Calculations on a neutral K atom interacting with a neutral Ca atom in vacuum (lowest electronic state found, head-on collision, by centre-of-mass energy) with scalar-relativistic CCSD(T) (remark: not checked against measurements) yield an apsis of the collision at 1000 eV of 0.474 Å and an apsis of the collision at 3000 eV of 0.3081 Å. With scalar-relativistic Hartree-Fock, we obtain for a neutral P atom interacting with a neutral Y atom in vacuum (lowest electronic state found, head-on collision, by centre-of-mass energy) (remark: not checked against measurements) an apsis of the collision at 1000 eV of 0.525 Å and an apsis of the collision at 3000 eV of 0.3492 Å. Calculations on a neutral Al atom interacting with a neutral Sn atom in vacuum (lowest electronic state found, head-on collision, by centre-of-mass energy) with scalar-relativistic PBE0 (remark: not checked against measurements) yield an apsis of the collision at 1 eV of 1.963 Å, an apsis of the collision at 3 eV of 1.829 Å, an apsis of the collision at 10 eV of 1.590 Å, an apsis of the collision at 30 eV of 1.313 Å, an apsis of the collision at 100 eV of 1.018 Å and an apsis of the collision at 300 eV of 0.783 Å. With scalar-relativistic r²SCAN, we obtain for a neutral Cr atom interacting with a neutral Zr atom in vacuum (lowest electronic state found, head-on collision, by centre-of-mass energy) (remark: not checked against measurements) an apsis of the collision at 300 eV of 0.799 Å, an apsis of the collision at 1000 eV of 0.582 Å and an apsis of the collision at 3000 eV of 0.4016 Å. Calculations on an isolated pair of neutral Ir and Pt atoms (lowest electronic state found, head-on collision, by centre-of-mass energy) with scalar-relativistic PBE0 (remark: not checked against measurements) yield an apsis of the collision at 1000 eV of 0.779 Å and an apsis of the collision at 3000 eV of 0.589 Å. With scalar-relativistic ωB97M-V, we obtain for an isolated pair of neutral Si and Xe atoms (lowest electronic state found, head-on collision, by centre-of-mass energy) (remark: not checked against measurements) an apsis of the collision at 1 eV of 2.320 Å, an apsis of the collision at 3 eV of 2.061 Å, an apsis of the collision at 10 eV of 1.750 Å, an apsis of the collision at 30 eV of 1.454 Å, an apsis of the collision at 100 eV of 1.108 Å and an apsis of the collision at 300 eV of 0.817 Å. With scalar-relativistic CCSD(T), we obtain for a neutral Nb atom interacting with a neutral I atom in vacuum (lowest electronic state found, head-on collision, by centre-of-mass energy) (remark: not checked against measurements) an apsis of the collision at 1 eV of 2.037 Å, an apsis of the collision at 3 eV of 1.955 Å, an apsis of the collision at 10 eV of 1.779 Å, an apsis of the collision at 30 eV of 1.552 Å, an apsis of the collision at 100 eV of 1.251 Å and an apsis of the collision at 300 eV of 0.970 Å. Calculations on a neutral Mg atom interacting with a neutral Te atom in vacuum (lowest electronic state found, head-on collision, by centre-of-mass energy) with scalar-relativistic ωB97M-V (remark: not checked against measurements; the basis may hold a barely bound electron too tightly) yield an apsis of the collision at 3000 eV of 0.357 Å. With scalar-relativistic ωB97M-V, we obtain for a neutral I atom interacting with a neutral Xe atom in vacuum (lowest electronic state found, head-on collision, by centre-of-mass energy) (remark: not checked against measurements) an apsis of the collision at 1000 eV of 0.754 Å and an apsis of the collision at 3000 eV of 0.538 Å. Calculations on an isolated pair of neutral F and Si atoms (lowest electronic state found, head-on collision, by centre-of-mass energy) with scalar-relativistic Hartree-Fock (remark: not checked against measurements) yield an apsis of the collision at 1 eV of 1.213 Å, an apsis of the collision at 3 eV of 1.172 Å, an apsis of the collision at 10 eV of 1.077 Å, an apsis of the collision at 30 eV of 0.941 Å, an apsis of the collision at 100 eV of 0.753 Å and an apsis of the collision at 300 eV of 0.523 Å. With scalar-relativistic r²SCAN, we obtain for a neutral V atom interacting with a neutral Sb atom in vacuum (lowest electronic state found, head-on collision, by centre-of-mass energy) (remark: not checked against measurements; r2SCAN's free V atom has a configuration that isn't the lowest in CCSD(T)) an apsis of the collision at 1 eV of 1.946 Å, an apsis of the collision at 3 eV of 1.850 Å, an apsis of the collision at 10 eV of 1.649 Å, an apsis of the collision at 30 eV of 1.409 Å and an apsis of the collision at 100 eV of 1.126 Å. Calculations on a neutral B atom interacting with a neutral Ta atom in vacuum (lowest electronic state found, head-on collision, by centre-of-mass energy) with scalar-relativistic MP2 (remark: not checked against measurements) yield an apsis of the collision at 1000 eV of 0.4133 Å and an apsis of the collision at 3000 eV of 0.2695 Å. With scalar-relativistic Hartree-Fock, we obtain for a neutral F atom interacting with a neutral Fe atom in vacuum (lowest electronic state found, head-on collision, by centre-of-mass energy) (remark: not checked against measurements) an apsis of the collision at 1 eV of 1.390 Å, an apsis of the collision at 3 eV of 1.335 Å, an apsis of the collision at 10 eV of 1.207 Å, an apsis of the collision at 30 eV of 1.021 Å, an apsis of the collision at 100 eV of 0.765 Å and an apsis of the collision at 300 eV of 0.565 Å. With scalar-relativistic r²SCAN, we obtain for an isolated pair of neutral In and Bi atoms (lowest electronic state found, head-on collision, by centre-of-mass energy) (remark: not checked against measurements) an apsis of the collision at 300 eV of 1.039 Å, an apsis of the collision at 1000 eV of 0.778 Å and an apsis of the collision at 3000 eV of 0.571 Å. Calculations on a neutral Kr atom interacting with a neutral Pb atom in vacuum (lowest electronic state found, head-on collision, by centre-of-mass energy) with scalar-relativistic Hartree-Fock (remark: not checked against measurements) yield an apsis of the collision at 300 eV of 0.979 Å, an apsis of the collision at 1000 eV of 0.724 Å and an apsis of the collision at 3000 eV of 0.524 Å. With scalar-relativistic LDA, we obtain for a neutral N atom interacting with a neutral O atom in vacuum (lowest electronic state found, head-on collision, by centre-of-mass energy) (remark: not checked against measurements) an apsis of the collision at 1 eV of 0.854 Å, an apsis of the collision at 3 eV of 0.835 Å, an apsis of the collision at 10 eV of 0.781 Å, an apsis of the collision at 30 eV of 0.689 Å, an apsis of the collision at 100 eV of 0.548 Å and an apsis of the collision at 300 eV of 0.400 Å. Calculations on a neutral B atom interacting with a neutral Sb atom in vacuum (lowest electronic state found, head-on collision, by centre-of-mass energy) with scalar-relativistic MP2 (remark: not checked against measurements) yield an apsis of the collision at 1000 eV of 0.4026 Å and an apsis of the collision at 3000 eV of 0.2544 Å. Calculations on a neutral Mg atom interacting with a neutral Cl atom in vacuum (lowest electronic state found, head-on collision, by centre-of-mass energy) with scalar-relativistic LDA (remark: not checked against measurements) yield an apsis of the collision at 1000 eV of 0.398 Å and an apsis of the collision at 3000 eV of 0.2413 Å. Calculations on an isolated pair of neutral Fe and Cd atoms (lowest electronic state found, head-on collision, by centre-of-mass energy) with scalar-relativistic LDA (remark: not checked against measurements) yield an apsis of the collision at 1000 eV of 0.607 Å and an apsis of the collision at 3000 eV of 0.4325 Å. With scalar-relativistic r²SCAN, we obtain for a neutral Co atom interacting with a neutral Hf atom in vacuum (lowest electronic state found, head-on collision, by centre-of-mass energy) (remark: not checked against measurements) an apsis of the collision at 300 eV of 0.837 Å, an apsis of the collision at 1000 eV of 0.636 Å and an apsis of the collision at 3000 eV of 0.4626 Å. Calculations on a neutral Be atom interacting with a neutral Sr atom in vacuum (lowest electronic state found, head-on collision, by centre-of-mass energy) with scalar-relativistic r²SCAN (remark: not checked against measurements) yield an apsis of the collision at 1 eV of 2.259 Å, an apsis of the collision at 3 eV of 1.836 Å, an apsis of the collision at 10 eV of 1.395 Å, an apsis of the collision at 30 eV of 1.087 Å, an apsis of the collision at 100 eV of 0.786 Å and an apsis of the collision at 300 eV of 0.542 Å. With scalar-relativistic Hartree-Fock, we obtain for a neutral P atom interacting with a neutral Os atom in vacuum (lowest electronic state found, head-on collision, by centre-of-mass energy) (remark: not checked against measurements; lacks spin-orbit coupling, which matters here) an apsis of the collision at 1 eV of 1.845 Å, an apsis of the collision at 3 eV of 1.728 Å, an apsis of the collision at 10 eV of 1.526 Å, an apsis of the collision at 30 eV of 1.313 Å, an apsis of the collision at 100 eV of 1.049 Å and an apsis of the collision at 300 eV of 0.814 Å. Calculations on an isolated pair of neutral F and Zn atoms (lowest electronic state found, head-on collision, by centre-of-mass energy) with scalar-relativistic ωB97M-V (remark: not checked against measurements) yield an apsis of the collision at 1 eV of 1.372 Å, an apsis of the collision at 3 eV of 1.313 Å, an apsis of the collision at 10 eV of 1.192 Å, an apsis of the collision at 30 eV of 1.029 Å, an apsis of the collision at 100 eV of 0.808 Å and an apsis of the collision at 300 eV of 0.592 Å. Calculations on a neutral S atom interacting with a neutral Os atom in vacuum (lowest electronic state found, head-on collision, by centre-of-mass energy) with scalar-relativistic ωB97M-V (remark: not checked against measurements; lacks spin-orbit coupling, which matters here) yield an apsis of the collision at 1 eV of 1.631 Å, an apsis of the collision at 3 eV of 1.576 Å, an apsis of the collision at 10 eV of 1.453 Å, an apsis of the collision at 30 eV of 1.280 Å and an apsis of the collision at 100 eV of 1.046 Å. Calculations on a neutral Li atom interacting with a neutral Os atom in vacuum (lowest electronic state found, head-on collision, by centre-of-mass energy) with scalar-relativistic CCSD(T) (remark: not checked against measurements) yield an apsis of the collision at 300 eV of 0.535 Å, an apsis of the collision at 1000 eV of 0.3514 Å and an apsis of the collision at 3000 eV of 0.2205 Å. With scalar-relativistic CCSD(T), we obtain for an isolated pair of neutral Ar and Ni atoms (lowest electronic state found, head-on collision, by centre-of-mass energy) (remark: not checked against measurements; less sure, as one determinant describes the pair poorly) an apsis of the collision at 3 eV of 1.665 Å. With scalar-relativistic PBE0, we obtain for an isolated pair of neutral Mg and Br atoms (lowest electronic state found, head-on collision, by centre-of-mass energy) (remark: not checked against measurements) an apsis of the collision at 3000 eV of 0.312 Å. With scalar-relativistic PBE0, we obtain for an isolated pair of neutral Nb and Ru atoms (lowest electronic state found, head-on collision, by centre-of-mass energy) (remark: not checked against measurements) an apsis of the collision at 1000 eV of 0.674 Å and an apsis of the collision at 3000 eV of 0.478 Å. Calculations on a neutral Ar atom interacting with a neutral Sr atom in vacuum (lowest electronic state found, head-on collision, by centre-of-mass energy) with scalar-relativistic Hartree-Fock (remark: not checked against measurements) yield an apsis of the collision at 1000 eV of 0.544 Å and an apsis of the collision at 3000 eV of 0.3706 Å. Calculations on an isolated pair of neutral W and Au atoms (lowest electronic state found, head-on collision, by centre-of-mass energy) with scalar-relativistic LDA (remark: not checked against measurements) yield an apsis of the collision at 1000 eV of 0.772 Å and an apsis of the collision at 3000 eV of 0.585 Å. With scalar-relativistic PBE0, we obtain for a neutral Lu atom interacting with a neutral Ir atom in vacuum (lowest electronic state found, head-on collision, by centre-of-mass energy) (remark: not checked against measurements) an apsis of the collision at 300 eV of 0.977 Å, an apsis of the collision at 1000 eV of 0.756 Å and an apsis of the collision at 3000 eV of 0.577 Å. With scalar-relativistic CCSD(T), we obtain for an isolated pair of neutral Mn and Tl atoms (lowest electronic state found, head-on collision, by centre-of-mass energy) (remark: not checked against measurements; lacks spin-orbit coupling, which matters here) an apsis of the collision at 1 eV of 2.252 Å, an apsis of the collision at 3 eV of 2.037 Å, an apsis of the collision at 10 eV of 1.738 Å, an apsis of the collision at 30 eV of 1.463 Å and an apsis of the collision at 100 eV of 1.152 Å.